Simulation summary

With r²SCAN with semicore states, we obtain for an In atom (bonded to 5 O at 2.09 to 2.16 Å) in amorphous In-Ga-Zn-O (In:Ga:Zn = 1:1:2) (defect-free, melt-quenched sample 4) (remark: such values missed their lab check, which had only other elements; a learned potential made the glass) an indium-115 quadrupolar coupling C_Q of 330 MHz. With LAK on r²SCAN geometries, we obtain for an In atom (bonded to 5 O; 4.00 Å from the defect) at an O vacancy holding one H (charge +1; as H on metal; the missing O was bonded to 3 In and 1 Zn; nearest metals Zn at 2.2 Å, In at 2.2 Å, In at 2.3 Å, In at 2.3 Å and Zn at 3.4 Å) in amorphous ternary oxide containing indium and zinc in a mole ratio of 2 to 1 (remark: such values missed their lab check, which had only other elements; a learned potential made the glass) an indium-115 quadrupolar coupling C_Q of -83 MHz. With LAK on r²SCAN geometries, we obtain for an In atom (bonded to 6 O; 2.84 Å from the defect) at interstitial H (charge -1; as a hydroxyl; nearest metals Zn at 2.3 Å, Zn at 2.5 Å, In at 2.5 Å, In at 2.8 Å and Ga at 3.0 Å) in amorphous In-Ga-Zn oxide (In:Ga:Zn = 3:1:1) (remark: such values missed their lab check, which had only other elements; a learned potential made the glass; metals trap two of the electrons, and in HSE06 such forms are almost never as stable as charge +1; includes a lasting rearrangement of the glass) an indium-115 quadrupolar coupling C_Q of 126 MHz. With LAK on r²SCAN geometries, we obtain for an In atom (bonded to 5 O; to 6 O without the defect; 2.98 Å from the defect) at an O vacancy holding one H (charge +1; as H on metal; the missing O was bonded to 1 In, 1 Ga and 2 Zn; nearest metals Zn at 1.7 Å, Zn at 1.8 Å, Ga at 2.1 Å, In at 3.0 Å and Zn at 3.2 Å) in non-crystalline InGaZnO4 formed by cooling at 3 kelvin per picosecond (remark: such values missed their lab check, which had only other elements; a learned potential made the glass; includes a lasting rearrangement of the glass) an indium-115 quadrupolar coupling C_Q of -303 MHz. With DFT-r2SCAN, we obtain for an In atom (bonded to 5 O; to 6 O without the defect; 2.06 Å from the defect) at an O vacancy (charge +2; the missing O was bonded to 2 In, 1 Ga and 1 Zn; nearest metals In at 2.1 Å, In at 2.3 Å, Ga at 2.4 Å, Zn at 2.9 Å and Ga at 3.3 Å) in amorphous In-Ga-Zn oxide (In:Ga:Zn = 3:1:2) (remark: such values missed their lab check, which had only other elements; a learned potential made the glass; includes a lasting rearrangement of the glass) an indium-115 quadrupolar coupling C_Q of 223 MHz and a quadrupolar asymmetry parameter η_Q of 0.32. With LAK on r²SCAN geometries, we obtain for an In atom (bonded to 6 O; 3.93 Å from the defect) at an O vacancy holding two H (charge 0; as two H on metals; the missing O was bonded to 4 In; nearest metals In at 2.0 Å, In at 2.1 Å, In at 2.9 Å, In at 3.2 Å and In at 3.6 Å) in In2O3 in the amorphous state (remark: such values missed their lab check, which had only other elements; a learned potential made the glass; the structure isn't a minimum in HSE06) an indium-115 quadrupolar coupling C_Q of -183 MHz. Calculations on an In atom (with a share of the trapped electrons; neighbours O at 2.12, 2.16, 2.23, 2.29 and 2.41 Å; nearest metal In at 2.87 Å; 3.69 Å from the defect) at interstitial H (charge -1; as a hydroxyl; nearest metals Ga at 2.6 Å, In at 2.6 Å, Ga at 2.6 Å, In at 2.7 Å and Ga at 3.1 Å) in amorphous In-Ga-Zn-O (In:Ga:Zn = 2:2:1) with HSE06 on r²SCAN geometries (remark: such values missed their lab check, which had only other elements; a learned potential made the glass; it may ionize in a larger cell; metals trap two of the electrons, and in HSE06 such forms are almost never as stable as charge +1; the sign means little, as η is near 1) yield an indium-115 quadrupolar coupling C_Q of 213 MHz and a quadrupolar asymmetry parameter η_Q of 0.92. Calculations on an In atom (bonded to 5 O; to 6 O without the defect; 2.82 Å from the defect) at interstitial H (charge +1; as a hydroxyl; nearest metals Ga at 2.5 Å, Ga at 2.6 Å, Ga at 2.6 Å, In at 2.8 Å and In at 2.9 Å) in amorphous ternary oxide containing indium and gallium in a mole ratio of 2 to 1 with HSE06 on r²SCAN geometries (remark: such values missed their lab check, which had only other elements; a learned potential made the glass) yield an indium-115 quadrupolar coupling C_Q of 279 MHz.